Computed values

PBEsol gives a neutral V vacancy (10-fold site) in ZrTiV2Si8 in P1 (36-atom cell, from the pure elements) an E_f of 1.47 eV.
r²SCAN+D3(BJ) gives a neutral Y vacancy (next to 2 Ca and 10 Y) in CaY8 in I4/mmm (27-atom cell, Y-rich) an E_f of 1.62 eV.
SOGGA predicts that a neutral P monovacancy in MgMnVP2O8F2 in P-1 (30 atoms per supercell, pure elements as reference) (remark: doubtful: it includes the strain energy of another functional's geometry) has an E_f of 6.79 eV.
N12 predicts that a neutral F monovacancy in CsAgZrF6 in P312 (54 atoms per supercell, pure elements as reference) (remark: doubtful: it includes the strain energy of another functional's geometry) has an E_f of 5.71 eV.
r2SCAN gives a neutral Te antisite on the Zn site (next to 1 S, 1 Se and 2 Te) in Zn8SSeTe6 in Pmm2 (32 atoms per supercell, pure elements as reference) an E_f of 3.21 eV.
PBEsol gives a neutral Ti monovacancy (next to 6 C) in Ti4C3N in Pm-3m (32 atoms per supercell, pure elements as reference) an E_f of 8.38 eV.
PBEsol gives a neutral Ga antisite on the Sb site (next to 3 Al and 1 Ga) in GaAl2Sb3 in P2 (24 atoms per supercell, pure elements as reference) an E_f of 1.60 eV.
PET-MAD-S 1.6 (machine-learned potential) gives a neutral P antisite on the Rh site in MoRhP in Pnma (24 atoms per supercell, pure elements as reference) an E_f of 2.82 eV.
PET-OMat-S (machine-learned potential) gives a neutral P antisite on the N site (site 3 of 4) in CaP2N4 in Cc (28 atoms per supercell, pure elements as reference) an E_f of 3.95 eV.
vdW-DF-cx gives a neutral As monovacancy (site 1 of 2) in K2As3 in Fmmm (in the potassium-rich limit, using a cell of 30 atoms) (remark: doubtful: it includes the strain energy of another functional's geometry) an E_f of 0.33 eV.
r²SCAN+D3(BJ)+SOC gives a neutral Pt monovacancy (site 1 of 5) in Mg3Pt12Bi in P4/mmm (32 atoms per supercell, pure elements as reference) (remark: doubtful: it includes the strain energy of another functional's geometry) an E_f of 2.30 eV.
r2SCAN predicts that a neutral Ag monovacancy in Co2AgAl4 in R-3m (28 atoms per supercell, pure elements as reference) has an E_f of 0.59 eV.
LDA gives a neutral native Ga interstitial in YGa6 in P4/nbm (in the gallium-rich limit, using a cell of 28 atoms) (remark: doubtful: it includes the strain energy of another functional's geometry) an E_f of 0.78 eV.
r2SCAN gives a neutral Sb interstitial in Cs2SbSnH in P-1 (30-atom cell, from the pure elements) an E_f of 0.77 eV.
r2SCAN predicts that a neutral native In interstitial in In8P6AsSb in Pm (32 atoms per supercell, pure elements as reference) (remark: doubtful) has an E_f of 3.22 eV.
LDA predicts that a neutral Fe monovacancy in LaFeSi3 in I4mm (25 atoms per supercell, pure elements as reference) (remark: doubtful: it includes the strain energy of another functional's geometry) has an E_f of 2.38 eV.
PBEsol predicts that a neutral Si monovacancy (site 3 of 8) in Sn3Si8C3 in Cm (42 atoms per supercell, pure elements as reference) has an E_f of -0.47 eV.
MACE-MPA-0 (machine-learned potential) predicts that a neutral Pt antisite on the Co site in Co2PtNi in I4/mmm (36 atoms per supercell, pure elements as reference) has an E_f of 0.11 eV.
r²SCAN+rVV10 predicts that neutral O at an interstitial site in Zr3CoPtNiAl3 in P3 (27 atoms per supercell, pure elements as reference) has an E_f of -2.31 eV.
r2SCAN predicts that a neutral Hf vacancy (site 1 of 3) in Hf5Ti2C7 in C2/m (42-atom cell, from the pure elements) has an E_f of 9.71 eV.
r2SCAN predicts that a neutral Ni antisite on the Al site (site 3 of 3) in Sc2NiAl8 in P4/mmm (44 atoms per supercell, pure elements as reference) has an E_f of 0.04 eV.
HSE06 gives a neutral Pd monovacancy (8-fold site) in LaPd2Al4Si in P4/nmm (32 atoms per supercell, pure elements as reference) (remark: doubtful: it includes the strain energy of another functional's geometry) an E_f of 3.44 eV.
PBEsol predicts that a neutral Cr monovacancy in MnCr2TeO8 in Cmmm (24 atoms per supercell, pure elements as reference) (remark: not the ground state) has an E_f of 5.32 eV.
r2SCAN gives a neutral Ge antisite on the In site in Zr4InGeN2 in P-6m2 (32 atoms per supercell, pure elements as reference) an E_f of 0.17 eV.